First-principles data

| formula | symmetry | case | functional | remark | distance from the Si atom to its nearest neighbour, O (charge +4) [Å] | distance from the Si atom to its nearest neighbour, O (charge +3) [Å] | distance from the Si atom to its nearest neighbour, O (charge +2) [Å] | distance from the Si atom to its nearest neighbour, O (charge 0) [Å] |
|---|---|---|---|---|---|---|---|---|
| cubic La₂O₃ | Ia3̄ | silicon interstitial (Siᵢ) | DD-RSH-CAM | this charge state isn't settled | 1.62 | 1.61 | 1.67 | 1.72 |